With Boltzmann equation in r²SCAN+U, with B's mass set to 27, we obtain for CuBO₂ (I4̄m2) (temperature: 300, grain: 20, mass of: B, mass: 27.0) a κl,avg (300 K, BTE, r2SCAN+U, mass of one element modified) of 80.46 W/(m K), a largest eigenvalue of the κl tensor at 300 K (Peierls–Boltzmann equation, r2SCAN+U, mass of one species rescaled) of 94.09 W/(m K), a lowest directional κL at 300 K (r2SCAN+U, phonon BTE, one element's mass altered) of 53.20 W/(m K), a r²SCAN+U Boltzmann-transport phonon thermal conductivity anisotropy factor (maximum/minimum) at 300 K with one element's atomic mass altered of 1.77, an average isotopically pure lattice thermal conductivity at 300 K (BTE, r2SCAN+U, atomic mass of one element modified) of 88.08 W/(m K) and a mean relative phonon linewidth at 300 K (BTE, r2SCAN+U, one element's mass changed) of 0.64 %.